{"formula": "Zr2ZnAl", "case": "(010) film, about 8 Å thick (on the ordered crystal's own axes), with Mg for the outermost Al", "xc": "optPBE-vdW", "density of electronic states g(E) within roughly 0.2 eV on either side of the Fermi level [states/eV per atom]": 1.293}
{"formula": "AlFeMnTi", "sg": "F-43m", "case": "(110) surface plane, film thickness 6.2 Å", "xc": "GAM", "remark": "doubtful", "density of electronic states g(E) within roughly 0.2 eV on either side of the Fermi level [states/eV per atom]": 0.906, "near-EF spin polarization [%]": -32.48, "maximum spin magnetic moment on a single atom [Bohr magnetons]": 3.381}
{"formula": "Ni6Se2Sn", "sg": "I4mm", "case": "(100) surface plane, film thickness 5.5 Å", "xc": "SOGGA", "density of electronic states g(E) within roughly 0.2 eV on either side of the Fermi level [states/eV per atom]": 0.888}
{"formula": "Au4La", "sg": "I4/mmm", "xc": "HISS", "density of electronic states g(E) within roughly 0.2 eV on either side of the Fermi level [states/eV per atom]": 0.290}
{"formula": "Ag4Au5", "sg": "I4/mmm", "xc": "r2SCAN+D4", "density of electronic states g(E) within roughly 0.2 eV on either side of the Fermi level [states/eV per atom]": 0.254}
{"formula": "Mo3Ti", "sg": "P2_1/m", "case": "(010) surface plane, film thickness 6.6 Å", "xc": "DFT (LDA)", "density of electronic states g(E) within roughly 0.2 eV on either side of the Fermi level [states/eV per atom]": 1.085}
{"formula": "Ag3Cu", "sg": "P4/mmm", "case": "(110) surface, 6.0 Å film", "xc": "DFT (r2SCAN)", "remark": "doubtful", "density of electronic states g(E) within roughly 0.2 eV on either side of the Fermi level [states/eV per atom]": 0.392}
{"formula": "AlOTi3", "sg": "Cmcm", "xc": "DFT (LDA)", "density of electronic states g(E) within roughly 0.2 eV on either side of the Fermi level [states/eV per atom]": 0.610}
{"formula": "AuCaPtSr", "case": "film, in (110) orientation,, roughly 8 angstroms thick", "xc": "DFT-PBEsol", "remark": "doubtful", "density of electronic states g(E) within roughly 0.2 eV on either side of the Fermi level [states/eV per atom]": 0.404}
{"formula": "Al5Co2Ni", "sg": "I4mm", "xc": "DFT (r2SCAN)", "density of electronic states g(E) within roughly 0.2 eV on either side of the Fermi level [states/eV per atom]": 0.518}
{"formula": "NbW", "sg": "Fd-3m", "case": "(111) surface, 18.5 Å film", "xc": "DFT (r2SCAN)", "density of electronic states g(E) within roughly 0.2 eV on either side of the Fermi level [states/eV per atom]": 0.745}
{"formula": "Ru3RhAl4", "sg": "P4/mmm", "case": "(110) surface, 10.5 Å film", "xc": "DFT-PBEsol", "density of electronic states g(E) within roughly 0.2 eV on either side of the Fermi level [states/eV per atom]": 0.798}
{"formula": "MoSe6VW", "sg": "Cm", "case": "2D sheet, 2 monolayers", "xc": "rVV10", "density of electronic states g(E) within roughly 0.2 eV on either side of the Fermi level [states/eV per atom]": 0.237, "near-EF spin polarization [%]": -36.95, "maximum spin magnetic moment on a single atom [Bohr magnetons]": 0.682}
{"formula": "BiPd2", "sg": "Cmc2_1", "case": "(110) surface plane, film thickness 10.1 Å", "xc": "MS-B86bl", "density of electronic states g(E) within roughly 0.2 eV on either side of the Fermi level [states/eV per atom]": 0.540}
{"formula": "Ga4IrRh2Sr", "sg": "R-3m", "case": "(10-10) surface plane, film thickness 6.1 Å", "xc": "BLYP", "density of electronic states g(E) within roughly 0.2 eV on either side of the Fermi level [states/eV per atom]": 0.592}
{"formula": "VCo3", "case": "(0001) film, about 14 Å thick, with Ru for the outermost Co", "xc": "optB88-vdW", "density of electronic states g(E) within roughly 0.2 eV on either side of the Fermi level [states/eV per atom]": 1.200}